crystal & theory & interatomic distance from germanium to the carbon atom of the leaving ligand in the reactant [Å] & Wiberg-Mayer bond order to the leaving group (total) & relaxed force constant of the dissociating bond [N/m] & Bader charge of the leaving ligand in the reactant [e] & electronic dissociation energy with fragments kept at their geometries in the reactant [kJ/mol] \\
\hline
gas-phase reaction GeMe2(OH)2 → GeMe(OH)2 + Me & PBE0-D3(BJ) & 1.929 & 0.88 & 275 & -0.36 & 382 \\
the gas-phase reaction Ge(vinyl)Cl3 → GeCl3 + vinyl & PBE0-D3(BJ) & 1.911 & 0.88 & 287 & -0.27 & 368 \\
gas-phase reaction Ge(iBu)4 → Ge(iBu)3 + iBu & PBE0-D3(BJ) & 1.971 & 0.90 & 238 & -0.39 & 365 \\
gas-phase reaction Ge(CF3)Cl3 → GeCl3 + CF3 & PBE0-D3(BJ) & 2.008 & 0.74 & 229 & -0.36 & 282 \\
the gas-phase reaction GeMe3(OtBu) → GeMe2(OtBu) + Me & PBE0-D3(BJ) & 1.950 & 0.88 & 254 & -0.39 & 372 \\
gas-phase reaction GeMe2(OMe)2 → GeMe(OMe)2 + Me & PBE0-D3(BJ) & 1.929 & 0.89 & 274 & -0.35 & 382 \\
gas-phase reaction GeMe3(OMe) → GeMe2(OMe) + Me & PBE0-D3(BJ) & 1.947 & 0.88 & 257 & -0.39 & 374 \\